First-principles data

Task: estimate the hybrid DFT (HSE06) result for Si on Ga's site next to interstitial H in zinc-blende GaAs in F-43m (charge +1, spin 1/2, about C3v symmetry, nucleus: As with 4 Ga at 2.44 to 2.45 Å, 8.5 Å from the atom with the most spin, mean of 3 alike) (remark: this charge is never the stable one).
Answer: C_Q(⁷⁵As) 7.32 MHz, EFG asymmetry parameter η 0.81, local spin population from Voronoi analysis 0.007 electrons and N_p↑ − N_p↓ in the atom's PAW sphere 0.004 electrons